First-principles data

Calculations on a (010)-oriented surface of orthorhombic dimolybdenum carbide (9.0 Å slab) with GGA-PBEsol yield a density of states within about 0.2 eV of the Fermi energy of 0.686 states/eV per atom.
With GGA-PBEsol, we obtain for RhMnP4 [P2/m, monoclinic] a density of states within about 0.2 eV of the Fermi energy of 0.307 states/eV per atom, a spin polarisation of the electronic states near the Fermi level of -29.64 % and a largest single-site spin moment (m_max) of 0.160 Bohr magnetons.
Calculations on a (110)-oriented surface of FeMn [Pm-3m, cubic] (5.9 Å slab) with DFT-LDA yield a density of states within about 0.2 eV of the Fermi energy of 1.736 states/eV per atom, a spin polarisation of the electronic states near the Fermi level of 32.15 % and a largest single-site spin moment (m_max) of 1.690 Bohr magnetons.
Calculations on a (110)-oriented surface of zinc-blende tantalum carbide (8.4 Å slab) with PW91 yield a density of states within about 0.2 eV of the Fermi energy of 0.327 states/eV per atom.
Calculations on a (11-20)-oriented surface of InTl [R-3m, rhombohedral] (10.4 Å slab) with GGA-PBE yield a density of states within about 0.2 eV of the Fermi energy of 0.638 states/eV per atom.
Calculations on 1T-tantalum diselenide with PBE+D3(BJ) yield a density of states within about 0.2 eV of the Fermi energy of 0.482 states/eV per atom and an average electron speed at the Fermi level of 5.728 10⁵ m/s.
Calculations on the (001) surface of NbPS [Immm] (6.0 Å film) with r²SCAN yield a density of states within about 0.2 eV of the Fermi energy of 0.407 states/eV per atom.
Calculations on a (111)-oriented surface of L12-ordered PtFe3 (4.3 Å slab) with GGA-PBE yield a density of states within about 0.2 eV of the Fermi energy of 1.174 states/eV per atom, a spin polarisation of the electronic states near the Fermi level of -63.65 % and a largest single-site spin moment (m_max) of 2.994 Bohr magnetons.
Calculations on Ir3Fe [Pm-3m, cubic] with GGA-PBEsol (remark: doubtful) yield a density of states within about 0.2 eV of the Fermi energy of 1.103 states/eV per atom and an average electron speed at the Fermi level of 5.188 10⁵ m/s.
With LDA (VWN), we obtain for Au (gold) a density of states within about 0.2 eV of the Fermi energy of 0.299 states/eV per atom and an average electron speed at the Fermi level of 13.01 10⁵ m/s.
Calculations on the (001) surface of rock-salt LuBi [Fm-3m] (15.3 Å film) with DFT-LDA yield a density of states within about 0.2 eV of the Fermi energy of 0.144 states/eV per atom.
Calculations on PbO-type iron telluride with PBE+D2 yield a density of states within about 0.2 eV of the Fermi energy of 0.703 states/eV per atom, an average electron speed at the Fermi level of 3.044 10⁵ m/s, a spin polarisation of the electronic states near the Fermi level of 22.87 % and a largest single-site spin moment (m_max) of 2.186 Bohr magnetons. When it is measured, the ordered moment is 2 μB (for Fe).
Calculations on Ni2WTi [P4/mmm, tetragonal] with GGA-PBEsol yield a density of states within about 0.2 eV of the Fermi energy of 0.923 states/eV per atom, an average electron speed at the Fermi level of 2.973 10⁵ m/s and a largest single-site spin moment (m_max) of 0.000 Bohr magnetons.
Calculations on a (100)-oriented surface of TiSi (titanium monosilicide) [Cmmm, orthorhombic] (9.0 Å slab) with DFT-LDA (remark: doubtful) yield a density of states within about 0.2 eV of the Fermi energy of 0.779 states/eV per atom.
Calculations on a (0001)-oriented surface of hexagonal vanadium disilicide (8.4 Å slab) with r²SCAN yield a density of states within about 0.2 eV of the Fermi energy of 0.377 states/eV per atom, a spin polarisation of the electronic states near the Fermi level of -18.38 % and a largest single-site spin moment (m_max) of 1.334 Bohr magnetons.
Calculations on a (100)-oriented surface of NiRuZrSi2 [I-4m2, tetragonal] (3.8 Å slab) with GGA-PBE (remark: doubtful) yield a density of states within about 0.2 eV of the Fermi energy of 0.437 states/eV per atom.
Calculations on a thin film exposing the (001) face of NiSi (nickel monosilicide) (t ≈ 8 Å, outermost Ni atoms replaced with Pd) with PW91 yield a density of states within about 0.2 eV of the Fermi energy of 0.414 states/eV per atom.
Calculations on the (11-20) surface of AlB2-type MgB2 [P6/mmm] (10.6 Å film) with vdW-DF-cx yield a density of states within about 0.2 eV of the Fermi energy of 0.297 states/eV per atom.
With DFT-LDA, we obtain for a (0001)-oriented surface of In (indium) [P63/mmc, hexagonal] (8.1 Å slab) a density of states within about 0.2 eV of the Fermi energy of 0.491 states/eV per atom.
With RPBE, we obtain for the (001) surface of Mo [Im-3m] (11.0 Å film) a density of states within about 0.2 eV of the Fermi energy of 0.950 states/eV per atom.
Calculations on ordered Hf0.5Zr0.5 [P-6m2, hexagonal] with GGA-PBE yield a density of states within about 0.2 eV of the Fermi energy of 0.910 states/eV per atom and an average electron speed at the Fermi level of 3.101 10⁵ m/s.
Calculations on a (11-20)-oriented surface of Al2Cu3Ni3 [R-3m, rhombohedral] (10.2 Å slab) with GGA-PBE yield a density of states within about 0.2 eV of the Fermi energy of 0.551 states/eV per atom.
Calculations on a (100)-oriented surface of Mn2Sb (dimanganese antimonide) [P4/nmm, tetragonal] (9.7 Å slab) with r²SCAN (remark: not the ground state; doubtful: the cells may differ in a second way, such as a distortion that only some of them made, so their differences needn't come from the stated change) yield a density of states within about 0.2 eV of the Fermi energy of 0.683 states/eV per atom, a spin polarisation of the electronic states near the Fermi level of -4.28 % and a largest single-site spin moment (m_max) of 3.968 Bohr magnetons.
Calculations on a (001)-oriented surface of ordered NiGe0.5Si0.5 [P21/m, monoclinic] (17.0 Å slab) with GGA-PBE yield a density of states within about 0.2 eV of the Fermi energy of 0.347 states/eV per atom.